Simulation summary

We ran hybrid DFT (HSE06) on Zn on Sn's site next to Zn on Sn's site in rutile SnO2 in P42/mnm (charge -3, spin 1/2, about Cs symmetry, nucleus: Zn with 6 O at 2.01 to 2.15 Å, part of the defect, 2.15 Å from the atom with the most spin) and found that its CQ(⁶⁷Zn) is 8.79 MHz, its EFG asymmetry parameter η is 0.23, its atomic spin population (Voronoi partitioning) is -0.002 electrons, its integrated s spin density inside the atomic PAW sphere is -0.002 electrons, its spin-up minus spin-down p occupation in the atom's PAW sphere is -0.003 electrons and its integrated d spin density inside the atomic PAW sphere is 0.003 electrons.
When a pair made of Cu substituting for Zn and a missing O atom (Cu_Zn–V_O) in B4 zinc monoxide (charge 0, spin 1/2, about Cs symmetry, nucleus: Zn with 4 O at 1.96 to 2.00 Å, 3.22 Å from the atom with the most spin, mean of 2 alike) is calculated with DD-PBE0 on HSE06 geometries (remark: this charge is never the stable one), the CQ(⁶⁷Zn) is -4.55 MHz and the atomic spin population (Voronoi partitioning) is 0.001 electrons.
We ran hybrid DFT (HSE06) on Zn substituting for Ge (Zn_Ge) in rutile germanium(IV) oxide in P4_2/mnm, no. 136 (charge -1, spin 1/2, about D2h symmetry, nucleus: Zn with 6 O at 1.95 to 2.02 Å, part of the defect and with the most spin) and found that its CQ(⁶⁷Zn) is -41.2 MHz, its EFG asymmetry parameter η is 0.38, its atomic spin population (Voronoi partitioning) is 0.189 electrons, its integrated s spin density inside the atomic PAW sphere is -0.017 electrons, its spin-up minus spin-down p occupation in the atom's PAW sphere is -0.020 electrons and its integrated d spin density inside the atomic PAW sphere is 0.224 electrons.
We ran DD-PBE0 on HSE06 geometries on W on In's site in InGaZnO4 in P2/m (Ga and Zn ordered in rows, charge +2, spin 1/2, on the In site with 6 O at a mean 2.19 Å, about Ci symmetry, nucleus: Zn with 4 O at 1.96 to 2.06 Å, 3.58 Å from the atom with the most spin, mean of 2 alike) (remark: sensitive to the k-mesh) and found that its CQ(⁶⁷Zn) is 10.1 MHz and its atomic spin population (Voronoi partitioning) is 0.002 electrons.